rutile tin dioxide, Ag replacing Sn, charge 0, spin 1/2, about C2h symmetry, nucleus: Sn with 6 O at 2.05 to 2.09 Å, 3.71 Å from the atom with the most spin, mean of 2 alike by HSE06 (remark: the isotropic part lacks core polarization) => isotropic component of the tin-119 hyperfine tensor 14.1 MHz, anisotropic part (A∥ − a)/2 of the ¹¹⁹Sn hyperfine interaction -1.07 MHz